| Formula | Space group | System | Method | Remark | Result |
|---|---|---|---|---|---|
| Hf2NbVO8F2 | Cm | - | HSE12s | - | calculated smallest direct gap 5.006 eV |
| CaIr<sub>2</sub>In<sub>9</sub> | #191 | - | r2SCAN | - | formation energy -0.29 eV/atom |
| PbIBr2 | C2/m | - | HSE06+D3 | - | calculated band gap 1.62 eV |
| rhombohedral CoLa<sub>2</sub>MnO<sub>6</sub> | - | - | r2SCAN | - | lowest optical phonon at the zone centre (negative if imaginary) -126.8 cm⁻¹ |
| Ba<sub>4</sub>In<sub>4</sub>AsP<sub>3</sub> | #6 | - | r2SCAN | - | lattice constant a 7.764 Å; lattice constant b 5.042 Å; lattice constant c 9.461 Å; density 5.275 g/cm³; mean distance to the nearest neighbour 2.829 Å; β of the conventional cell 90.45 ° |
| C14H16Cl2N2O6 | P-1 | at 2 GPa | rVV10 | doubtful | mean electron effective mass 7.63 m_e |
| SbPbF7 | P-1 | at 4 GPa | r²SCAN+rVV10 | - | lattice constant a 4.582 Å; lattice constant b 7.206 Å; lattice constant c 7.338 Å; density 6.811 g/cm³; mean distance to the nearest neighbour 1.976 Å; shortest distance from Sb to its first shell of neighbours 1.878 Å |
| MgHg<sub>3</sub>Te<sub>4</sub> | #160 | - | r²SCAN0 | - | calculated smallest direct gap 1.136 eV |
| Ca<sub>4</sub>HgSn<sub>2</sub> | #166 | - | PET-OMat-S (machine-learned potential) | without LO-TO splitting | highest zone-center phonon frequency 168 cm-1 |
| MnNi<sub>2</sub>Al | #123 | - | r2SCAN | - | bulk modulus 167 GPa |
| C5H4N2O2 | P21/m | - | r²SCAN+D3(BJ) | - | lowest optical phonon at the zone centre (negative if imaginary) 44.88 cm⁻¹ |
| Y5CoPd4 | P4/mmm | on the lattice of Y5CoAg4 | r2SCAN | - | net magnetic moment 0.08 μB/atom |
| ZrPt<sub>5</sub>Co<sub>2</sub> | #139 | - | PBEsol | - | formation energy -0.50 eV/atom |
| Zn<sub>3</sub>SnSi<sub>2</sub>O<sub>8</sub> | #12 | - | PBEsol+U | - | mean electron effective mass 2.14 m_e |
| CsCl-type CoSi | Pm-3m | -1.6% uniaxial strain along [001] | rSCAN | doubtful: the average over energy may be far from the value at the Fermi level itself, and can even change the other way | density of states within about 0.2 eV of the Fermi level 0.551 states/eV per atom |
| Mn<sub>3</sub>Co<sub>2</sub> | #15 | - | HSEsol | - | calculated band gap 0.00 eV |
| CrPt2Ga | P4/mmm | - | v2-sregTM | - | density of states within about 0.4 eV of the Fermi level 0.383 states/eV per atom; largest spin moment on one atom 3.387 μB |
| Ru<sub>2</sub>CoAl<sub>3</sub> | #123 | - | OFR2 | doubtful: it includes the strain energy of another functional's geometry | formation energy -0.62 eV/atom |
| RuNiPtIn | F-43m | - | optB88-vdW+SOC | - | net magnetic moment 0.29 μB/atom |
| Ti2PbN | R-3m | - | PET-MAD-S 1.6 (machine-learned potential) | - | volume 15.4 Å³/atom |
| CuBiSb | #107 | - | rVV10 | doubtful | density of states within about 0.2 eV of the Fermi level 0.493 states/eV per atom; mean Fermi velocity 8.923 10⁵ m/s |
| Sn3GeSi8 | Cm | -2.25% uniaxial strain along [001] | MS2 | - | density of states within about 0.4 eV of the Fermi level 0.077 states/eV per atom |
| MgBe<sub>3</sub>Se<sub>4</sub> | #215 | (001) biaxial strain, ε<sub>∥</sub> = +3%, ε<sub>⊥</sub> = 0 | GFN1-xTB (tight binding) | - | energy relative to the unstrained cell 17.60 meV/atom; mean in-plane stress, positive in tension 4.720 GPa |
| YWO<sub>4</sub> | #65 | biaxially strained by +1.5% in the (010) plane | LDA | - | density of states within about 0.2 eV of the Fermi level 0.416 states/eV per atom; energy relative to the unstrained cell 9.487 meV/atom; mean in-plane stress, positive in tension 8.000 GPa |